When a BaPd5Sn3(010) slab in Cmcm is calculated with PET-MAD, the E_ads(H2O, molecular) (MLIP energies and geometries) is -0.66 eV.
We ran PET-MAD on the (20-1) surface of Ba2SnTe3 in C2/c and found that its E_ads(H2O, molecular) (MLIP energies and geometries) is -0.64 eV.
When a h-YInO3(11-20) slab is calculated with PET-MAD, the E_ads(H2O, molecular) (MLIP energies and geometries) is -1.10 eV.
When the (10-11) surface of Mo3Se4 in R-3 is calculated with PET-MAD, the E_ads(H2O, molecular) (MLIP energies and geometries) is -0.84 eV.
We ran PET-MAD on the (102) surface of permingeatite (Cu3SbSe4) and found that its E_ads(H2O, molecular) (MLIP energies and geometries) is -0.46 eV.
When the (001) surface of Cu2ZnSnSe4 in I-42m is calculated with PET-MAD, the E_ads(H2O, molecular) (MLIP energies and geometries) is -0.42 eV.
We ran PET-MAD on a GaTa4Te4Se4(100) slab in F-43m and found that its E_ads(H2O, molecular) (MLIP energies and geometries) is -0.77 eV.
When the (112) surface of CuAu-I ordered InGaAs2 in P-4m2 is calculated with PET-MAD, the E_ads(H2O, molecular) (MLIP energies and geometries) is -0.72 eV.